DFT results

crystal; space group; functional; remark; result
Li2ReCl6; R-3; rVV10; -; "Hill shear modulus 11.15 GPa; Young's modulus E in the Hill approximation 28.31 GPa; elastic stiffness c11 50.38 GPa; elastic stiffness c12 14.93 GPa; elastic stiffness c13 8.57 GPa; elastic stiffness c33 28.34 GPa"
full-Heusler Rh2LiSi; -; HSE06; without LO-TO splitting; highest optical phonon frequency at Γ 508 cm-1